Calculated properties

Pt-Cu-In compound Pt12CuIn3 (space group P4/mmm, No. 123); r²SCAN; average partial charge on platinum by Bader partitioning -0.33 e; average partial charge on copper by Bader partitioning 0.51 e; average partial charge on indium by Bader partitioning 1.16 e
C7H9AgF4O4S2 (space group P-1, No. 2); r²SCAN+rVV10; average partial charge on silver by Bader partitioning 0.52 e; average partial charge on hydrogen by Bader partitioning 0.16 e; average partial charge on carbon by Bader partitioning 0.79 e; average partial charge on oxygen by Bader partitioning -1.24 e; average partial charge on sulfur by Bader partitioning 0.07 e; average partial charge on fluorine by Bader partitioning -0.67 e
HgGa2SeS3 (space group P1, No. 1); r²SCAN; average partial charge on mercury by Bader partitioning 0.56 e; average partial charge on gallium by Bader partitioning 1.26 e; average partial charge on selenium by Bader partitioning -0.62 e; average partial charge on sulfur by Bader partitioning -0.82 e
MgBi2 (space group Cmcm); r²SCAN+rVV10; average partial charge on magnesium by Bader partitioning 1.51 e; average partial charge on bismuth by Bader partitioning -0.76 e
strontium rhodium antimonide SrRhSb (space group Pnma, No. 62); r²SCAN; average partial charge on strontium by Bader partitioning 1.33 e; average partial charge on rhodium by Bader partitioning -0.91 e; average partial charge on antimony by Bader partitioning -0.43 e
VAsO2Br (space group P2_1/m, No. 11); r²SCAN+U; average partial charge on vanadium by Bader partitioning 1.47 e; average partial charge on arsenic by Bader partitioning 1.77 e; average partial charge on oxygen by Bader partitioning -1.28 e; average partial charge on bromine by Bader partitioning -0.69 e
Ti2PSe (space group R3m); r²SCAN; average partial charge on titanium by Bader partitioning 1.46 e; average partial charge on phosphorus by Bader partitioning -1.71 e; average partial charge on selenium by Bader partitioning -1.21 e
strontium mercury osmium oxide Sr2HgOsO6 (space group R3, No. 146); r²SCAN; average partial charge on strontium by Bader partitioning 1.65 e; average partial charge on mercury by Bader partitioning 0.83 e; average partial charge on osmium by Bader partitioning 2.55 e; average partial charge on oxygen by Bader partitioning -1.11 e